DFT results

formula, case, functional, remark, bond dissociation energy at 0 K [eV]
the gas-phase dissociation O2 → O + O, parent molecule: oxygen, PBE0-D3(BJ)//ωB97X-D3(BJ), not checked against measurements, 5.28
unimolecular gas-phase decomposition of ZrCl2(NH2) to ZrCl2 + NH2, -, B2GP-PLYP-D3(BJ)//ωB97X-D3(BJ), not checked against measurements, 4.56
the gas-phase dissociation GaMe2(GeH3) → GaMe2 + GeH3, -, PBE0-D3(BJ)//ωB97X-D3(BJ), not checked against measurements, 2.85
gas-phase dissociation ZnEt(NEt2) → ZnEt + NEt2, -, B2GP-PLYP-D3(BJ)//ωB97X-D3(BJ), not checked against measurements, 3.04
unimolecular gas-phase decomposition of Mo(NH2)3 to Mo(NH2)2 + NH2, -, B2GP-PLYP-D3(BJ)//ωB97X-D3(BJ), not checked against measurements, 3.61
gas-phase dissociation ZnEt2(AsH3) → ZnEt(AsH3) + C2H5, -, B2GP-PLYP-D3(BJ)//ωB97X-D3(BJ), not checked against measurements, 2.79
the gas-phase dissociation Mg(SiH3)Cl → Mg(SiH3) + Cl, -, CCSD(T)//ωB97X-D3(BJ), not checked against measurements, 4.87
the gas-phase dissociation CF3CH=CHF → CF3CCHF + H, "parent molecule: (E)-1,3,3,3-tetrafluoropropene", B2GP-PLYP-D3(BJ)//ωB97X-D3(BJ), not checked against measurements, 4.95